Calculations on NH₄KI₂ (space group I4₁/amd) with DFT (r2SCAN) yield an energy separation between the two highest valence bands of 0.00 eV.

With DFT (r2SCAN), we obtain for ZnAgLaAs₂ (space group P3m1) an energy separation between the two highest valence bands of 0.00 eV.

With DFT (r2SCAN), we obtain for PdCl3 (space group C2/c) an energy separation between the two highest valence bands of 0.00 eV.

With DFT (r2SCAN), we obtain for MgSeO3 (space group Pnma) an energy separation between the two highest valence bands of 0.17 eV.

With DFT (r2SCAN), we obtain for magnesium orthoarsenate (space group P2₁/c) an energy separation between the two highest valence bands of 0.00 eV.

Calculations on Ti₃Ac₂K₂O₁₀ (space group I4/mmm) with DFT (r2SCAN) yield an energy separation between the two highest valence bands of 0.00 eV.

With DFT (r2SCAN), we obtain for Au₅BiS₄ (space group P1̄) an energy separation between the two highest valence bands of 0.87 eV.

With r2SCAN+rVV10, we obtain for Cs2ZnI4 (space group Pnma) an energy separation between the two highest valence bands of 0.00 eV.

With DFT (r2SCAN), we obtain for KLi6BiO6 (space group R-3m) an energy separation between the two highest valence bands of 0.06 eV.

With r2SCAN+rVV10, we obtain for CaRb₃Ge₂Cl₉ (space group P3̄m1) an energy separation between the two highest valence bands of 2.04 eV.

Calculations on barium monotelluride (space group Pm3̄m) with r2SCAN+rVV10 yield an energy separation between the two highest valence bands of 1.90 eV.

With r2SCAN+rVV10, we obtain for Na2NdYSe4 (space group P2/m) an energy separation between the two highest valence bands of 0.00 eV.

Calculations on PS₂ (space group P2₁) with r2SCAN+rVV10 yield an energy separation between the two highest valence bands of 0.04 eV.

With DFT (r2SCAN), we obtain for Al₂Sr₃N₄ (space group C2/c) an energy separation between the two highest valence bands of 0.04 eV.

With r2SCAN+rVV10, we obtain for KFr₃Se₂ (space group P4̄m2) an energy separation between the two highest valence bands of 0.07 eV.

With r2SCAN+rVV10, we obtain for RaPb3Se4 (space group Cmmm) an energy separation between the two highest valence bands of 0.56 eV.

Calculations on NbIrBa₂O₆ (space group Fm3̄m) with DFT (r2SCAN) yield an energy separation between the two highest valence bands of 0.00 eV.

With DFT (r2SCAN), we obtain for PdLaRbO₃ (space group C2/m) an energy separation between the two highest valence bands of 0.10 eV.

Calculations on Ga₂InNaBr₈ (space group P3̄) with r2SCAN+rVV10 yield an energy separation between the two highest valence bands of 0.01 eV.

Calculations on KRb₂SbF₆ (space group R3) with DFT (r2SCAN) yield an energy separation between the two highest valence bands of 2.29 eV.

Calculations on potassium iodate (space group R3c) with DFT (r2SCAN) yield an energy separation between the two highest valence bands of 0.66 eV.

Calculations on Pd₃P₂Se₆S₂ (space group P3̄m1) with r2SCAN+rVV10 yield an energy separation between the two highest valence bands of 0.00 eV.

With DFT (r2SCAN), we obtain for Rb₃AsF₆ (space group R3) an energy separation between the two highest valence bands of 1.76 eV.

Calculations on Na₂TbWO₈P (space group Ibca) with DFT (r2SCAN) yield an energy separation between the two highest valence bands of 0.00 eV.

Calculations on SnCeAsN (space group R3̄m) with r2SCAN+rVV10 yield an energy separation between the two highest valence bands of 0.68 eV.

With DFT (r2SCAN), we obtain for Ba₄GaCN₅ (space group P2₁/c) an energy separation between the two highest valence bands of 0.09 eV.

Calculations on KNa2In3Cl6 (space group C2/m) with r2SCAN+rVV10 yield an energy separation between the two highest valence bands of 0.03 eV.

Calculations on rubidium polyphosphate (space group Cmcm) with DFT (r2SCAN) yield an energy separation between the two highest valence bands of 0.02 eV.

Calculations on SmKGeSe₄ (space group P2₁) with r2SCAN+rVV10 yield an energy separation between the two highest valence bands of 0.08 eV.

With DFT (r2SCAN), we obtain for Ac₂ErTbO₆ (space group P2₁/c) an energy separation between the two highest valence bands of 0.00 eV.

With r2SCAN+U, we obtain for AlCoY₂O₆ (space group P2₁/c) an energy separation between the two highest valence bands of 0.00 eV.

With r2SCAN+rVV10, we obtain for caesium sulphide (space group Pnma) an energy separation between the two highest valence bands of 0.00 eV.